Computed values

[r²SCAN with HSE06 band edges] rhombohedral LaAlO3, Bi on Al's site, with the pure elements as reservoirs (remark: not checked against measurements): E_form (E_F at midgap) = 9.64 eV, favored charge state for the Fermi level at the gap center = 2 e
[r²SCAN+rVV10 with HSE06 band edges] 1T-hafnium disulfide (space group P-3m1), substitutional vanadium impurity at the Hf site, using elemental reference phases for the atomic chemical potentials (remark: not checked against measurements): E_form (E_F at midgap) = 2.63 eV, favored charge state for the Fermi level at the gap center = -1 e
[rev-vdW-DF2 with HSE06 band edges] luzonite Ga0.75Al0.25As, substitutional Cd impurity at the Ga site (CdGa), chemically ordered alloy, elemental reservoirs (Δμ_i = 0 for all species) (remark: not checked against measurements): E_form (E_F at midgap) = 0.88 eV, favored charge state for the Fermi level at the gap center = -1 e
[rev-vdW-DF2 with HSE06 band edges] Ge4Se3S (space group P-1), Gd on Ge's site, an ordered alloy, on the 2i site with 1 S + 2 Se neighbours at a mean 2.53 Å, with the pure elements as reservoirs (remark: not converged with the cell's size; the guest's 4f shell is frozen; not checked against measurements): E_form (E_F at midgap) = -3.22 eV, favored charge state for the Fermi level at the gap center = 1 e
[HSE] ordered Ga0.75Al0.25P (space group P-43m), Pt in an interstitial position (Pt_{i}), chemically ordered alloy, elemental reservoirs (Δμ_i = 0 for all species) (remark: a lower state may be missing; a hybrid suits this metal reservoir poorly; not checked against measurements): E_form (E_F at midgap) = 1.61 eV, favored charge state for the Fermi level at the gap center = 0.00 e, E_form at the VBM (q = +1) = 1.13 eV, E_form at the VBM (q = 0) = 1.61 eV
[rev-vdW-DF2 with HSE06 band edges] rhombohedral barium titanate, Co in an interstitial position (Co_{i}), using elemental reference phases for the atomic chemical potentials (remark: a lower state may be missing; not checked against measurements): E_form (E_F at midgap) = 2.47 eV, favored charge state for the Fermi level at the gap center = 2 e
[HSE] ordered In0.25Al0.75P (space group P-43m), substitutional Ga impurity at the Al site (GaAl), chemically ordered alloy, elemental reservoirs (Δμ_i = 0 for all species) (remark: not checked against measurements): E_form (E_F at midgap) = 0.47 eV, favored charge state for the Fermi level at the gap center = 0.00 e, E_form at the VBM (q = 0) = 0.47 eV
[HSE] orthorhombic antimony selenide, substitutional Sn impurity at the Sb site (SnSb), Wyckoff position 4c, 5-fold coordinated by Se, mean distance 2.84 Å, elemental reservoirs (remark: not checked against measurements): E_form (E_F at midgap) = -0.11 eV, favored charge state for the Fermi level at the gap center = -1 e, E_form at the VBM (q = +1) = -0.38 eV, E_form at the VBM (q = -1) = 0.61 eV